First-principles data

a crystalline Pt gate electrode on a-ZrO<sub>2</sub>, interfacial oxygen 7 nm⁻² was studied in r2SCAN (remark: a learned potential made the glass), where its electrode work function (WF) after interface cleavage equals 6.870 eV and its ideal work of separation with unrelaxed surfaces equals 1.498 J/m^2.
a crystalline V<sub>3</sub>TaN<sub>4</sub> gate electrode on a-ZrO<sub>2</sub> was studied in r2SCAN (remark: a learned potential made the glass), where its electrode work function (WF) after interface cleavage equals 3.105 eV and its ideal work of separation with unrelaxed surfaces equals 2.161 J/m^2.
crystalline Zr3Nb on amorphous ZrO2 with 7 O/nm² between them was studied in r2SCAN (remark: a learned potential made the glass), where its electrode work function (WF) after interface cleavage equals 3.836 eV and its ideal work of separation with unrelaxed surfaces equals 3.199 J/m^2.
a Mg<sub>3</sub>Ni gate electrode on a-Al<sub>2</sub>O<sub>3</sub> was studied in r2SCAN (remark: a learned potential made the glass), where its electrode work function (WF) after interface cleavage equals 3.386 eV.
Mg3Al on amorphous HfO2 was studied in r2SCAN (remark: a learned potential made the glass), where its electrode work function (WF) after interface cleavage equals 3.540 eV.
a crystalline Ta<sub>3</sub>Ni gate electrode on a-ZrO<sub>2</sub> was studied in r2SCAN (remark: a learned potential made the glass), where its electrode work function (WF) after interface cleavage equals 4.378 eV and its ideal work of separation with unrelaxed surfaces equals 3.614 J/m^2.
Within r2SCAN, CoMo on amorphous ZrO2 (remark: a learned potential made the glass) is found to have an electrode work function (WF) after interface cleavage of 4.201 eV and an ideal work of separation with unrelaxed surfaces of 2.622 J/m^2.
crystalline CuRu on amorphous Al2O3 with 7 O/nm² between them was studied in r2SCAN (remark: a learned potential made the glass), where its electrode work function (WF) after interface cleavage equals 5.923 eV and its ideal work of separation with unrelaxed surfaces equals 2.062 J/m^2.
a crystalline Ti<sub>3</sub>YN<sub>4</sub> gate electrode on a-Al<sub>2</sub>O<sub>3</sub>, interfacial oxygen 4.5 nm⁻² was studied in r2SCAN (remark: a learned potential made the glass), where its electrode work function (WF) after interface cleavage equals 4.968 eV.
crystalline Nb3MoC4 on amorphous HfO2 with 2 O/nm² between them was studied in r2SCAN (remark: a learned potential made the glass), where its electrode work function (WF) after interface cleavage equals 5.540 eV and its ideal work of separation with unrelaxed surfaces equals 2.970 J/m^2.
crystalline Ir3Cu on amorphous HfO2 with 2 O/nm² between them was studied in r2SCAN (remark: a learned potential made the glass), where its electrode work function (WF) after interface cleavage equals 5.739 eV and its ideal work of separation with unrelaxed surfaces equals 1.431 J/m^2.
a Pb gate electrode on a-ZrO<sub>2</sub> was studied in r2SCAN (remark: a learned potential made the glass), where its electrode work function (WF) after interface cleavage equals 3.850 eV and its ideal work of separation with unrelaxed surfaces equals 0.194 J/m^2.
a crystalline TiZr gate electrode on a-HfO<sub>2</sub>, interfacial oxygen 2 nm⁻² was studied in r2SCAN (remark: a learned potential made the glass), where its electrode work function (WF) after interface cleavage equals 3.664 eV and its ideal work of separation with unrelaxed surfaces equals 4.126 J/m^2.
Within r2SCAN, a crystalline Ti<sub>3</sub>TaC<sub>4</sub> gate electrode on a-HfO<sub>2</sub>, interfacial oxygen 7 nm⁻² (remark: a learned potential made the glass) is found to have an electrode work function (WF) after interface cleavage of 5.267 eV.
a ReRu gate electrode on a-HfO<sub>2</sub> was studied in r2SCAN (remark: a learned potential made the glass), where its electrode work function (WF) after interface cleavage equals 4.454 eV and its ideal work of separation with unrelaxed surfaces equals 2.167 J/m^2.
a CaIr gate electrode on a-ZrO<sub>2</sub> was studied in r2SCAN (remark: a learned potential made the glass), where its electrode work function (WF) after interface cleavage equals 2.758 eV and its ideal work of separation with unrelaxed surfaces equals 3.014 J/m^2.
crystalline TaN on amorphous ZrO2 was studied in r2SCAN (remark: a learned potential made the glass), where its electrode work function (WF) after interface cleavage equals 4.876 eV and its ideal work of separation with unrelaxed surfaces equals 1.493 J/m^2.
a CuMo gate electrode on a-Al<sub>2</sub>O<sub>3</sub> was studied in r2SCAN (remark: a learned potential made the glass), where its electrode work function (WF) after interface cleavage equals 4.104 eV and its ideal work of separation with unrelaxed surfaces equals 1.508 J/m^2.
Within r2SCAN, a crystalline TiAlN<sub>2</sub> gate electrode on a-Al<sub>2</sub>O<sub>3</sub> (remark: a learned potential made the glass) is found to have an electrode work function (WF) after interface cleavage of 2.443 eV and an ideal work of separation with unrelaxed surfaces of 1.556 J/m^2.
Within r2SCAN, a Ga<sub>3</sub>Be gate electrode on a-Al<sub>2</sub>O<sub>3</sub> (remark: a learned potential made the glass) is found to have an electrode work function (WF) after interface cleavage of 4.136 eV and an ideal work of separation with unrelaxed surfaces of 1.176 J/m^2.
a crystalline VN gate electrode on a-Al<sub>2</sub>O<sub>3</sub>, interfacial oxygen 4.5 nm⁻² was studied in r2SCAN (remark: a learned potential made the glass), where its electrode work function (WF) after interface cleavage equals 5.745 eV.
largely disordered BaTa on amorphous HfSiO4 was studied in r2SCAN (remark: a learned potential made the glass), where its electrode work function (WF) after interface cleavage equals 2.366 eV and its ideal work of separation with unrelaxed surfaces equals 2.736 J/m^2.
Within r2SCAN, a crystalline TaAlN<sub>2</sub> gate electrode on a-HfSiO<sub>4</sub>, interfacial oxygen 7 nm⁻² (remark: a learned potential made the glass) is found to have an electrode work function (WF) after interface cleavage of 4.957 eV.
Within r2SCAN, an AlZr gate electrode on a-HfO<sub>2</sub> (remark: a learned potential made the glass) is found to have an electrode work function (WF) after interface cleavage of 3.674 eV and an ideal work of separation with unrelaxed surfaces of 2.404 J/m^2.
Within r2SCAN, a largely disordered Be<sub>3</sub>Zr gate electrode on a-HfO<sub>2</sub>, interfacial oxygen 4.5 nm⁻² (remark: a learned potential made the glass) is found to have an electrode work function (WF) after interface cleavage of 3.764 eV.
a CdSi<sub>3</sub> gate electrode on a-Al<sub>2</sub>O<sub>3</sub> was studied in r2SCAN (remark: a learned potential made the glass), where its electrode work function (WF) after interface cleavage equals 4.378 eV and its ideal work of separation with unrelaxed surfaces equals 1.112 J/m^2.
Within r2SCAN, a crystalline Cr<sub>3</sub>Mo gate electrode on a-HfO<sub>2</sub>, interfacial oxygen 2 nm⁻² (remark: a learned potential made the glass) is found to have an electrode work function (WF) after interface cleavage of 4.823 eV and an ideal work of separation with unrelaxed surfaces of 2.727 J/m^2.
OsY on amorphous Al2O3 was studied in r2SCAN (remark: a learned potential made the glass), where its electrode work function (WF) after interface cleavage equals 2.821 eV and its ideal work of separation with unrelaxed surfaces equals 2.688 J/m^2.
a largely disordered AlBe gate electrode on a-ZrO<sub>2</sub>, interfacial oxygen 2 nm⁻² was studied in r2SCAN (remark: a learned potential made the glass), where its electrode work function (WF) after interface cleavage equals 4.186 eV and its ideal work of separation with unrelaxed surfaces equals 3.122 J/m^2.
a crystalline NiW gate electrode on a-HfO<sub>2</sub> was studied in r2SCAN (remark: a learned potential made the glass), where its electrode work function (WF) after interface cleavage equals 4.578 eV and its ideal work of separation with unrelaxed surfaces equals 2.985 J/m^2.
a crystalline Zr<sub>3</sub>TiN<sub>4</sub> gate electrode on a-ZrO<sub>2</sub>, interfacial oxygen 7 nm⁻² was studied in r2SCAN (remark: a learned potential made the glass), where its electrode work function (WF) after interface cleavage equals 5.010 eV.
a crystalline W<sub>3</sub>VC<sub>4</sub> gate electrode on a-HfO<sub>2</sub>, interfacial oxygen 2 nm⁻² was studied in r2SCAN (remark: a learned potential made the glass), where its electrode work function (WF) after interface cleavage equals 5.223 eV and its ideal work of separation with unrelaxed surfaces equals 2.586 J/m^2.